Simulation summary

the aqueous cleavage of the Si-O bond of Si(CH2Cl)(OH)2-OSiH3 (a cluster model of a low-k film or a silane's monolayer) by HF with H3O⁺, 3 further explicit waters, etchant at 1 mol/L, its parts already together, an alternative to the lowest path found, associative path; r2SCAN-D4/SMD//B3LYP-D4 (remark: this method missed its lab check; the vibrations don't confirm a saddle); Δ‡G at 25 °C (greatest increase from the reactants or any preceding local minimum): 66.2 kJ/mol
aqueous cleavage of the Ga-N bond of Ga(OH)2(H2O)-NHGa(OH)2(H2O) (a cluster model of GaN) by oxalic acid, 3 further explicit waters, etchant at 1 mol/L, a path on which the metal first binds the new group; ωB97M-V/SMD//B3LYP-D4 (remark: this method missed its lab check; rough, as its top isn't a saddle; the metal has fewer neighbors than in many solids, so may react far more easily than its film; the metal may hold too few waters; ωB97M-V's barriers on metals are below measured ones; forms with a further bridge, which can be much lower, were left out); Δ‡G at 25 °C (greatest increase from the reactants or any preceding local minimum): 59.9 kJ/mol; lg(k/s⁻¹) per bond from Eyring theory at 25 °C and c(etchant) = 1 mol/L: 2.3
acidic hydrolysis of Si(NHSiH<sub>3</sub>)<sub>2</sub>(OH)-OSiH<sub>3</sub> (a SiON cluster model) at the Si-O bond by H<sub>3</sub>O⁺ in aqueous solution, 3 further explicit waters, etchant at 1 mol/L, an alternative to the lowest path found, associative path; PBE0-D3(BJ)/SMD//B3LYP-D4 (remark: this method missed its lab check); Δ‡G at 25 °C (greatest increase from the reactants or any preceding local minimum): 76.4 kJ/mol
HF<sub>2</sub>⁻-mediated Mo–O bond breaking with NH<sub>4</sub>⁺ participation in the MoO<sub>3</sub> model compound MoO<sub>2</sub>(OH)-OMoO<sub>2</sub>OH in water, 3 further explicit waters, etchant at 1 mol/L, its parts already together, a path on which the metal first binds the new group; ωB97M-V/C-PCM//B3LYP-D4 (remark: this method missed its lab check; the metal has fewer neighbors than in many solids, so may react far more easily than its film; the metal may hold too few waters; ωB97M-V's barriers on metals are below measured ones; forms with a further bridge, which can be much lower, were left out); Δ‡G at 25 °C (greatest increase from the reactants or any preceding local minimum): 20.4 kJ/mol; log10 of the Eyring rate constant per bond (s⁻¹) at 25 °C and 1 M preassociated etchant: 9.2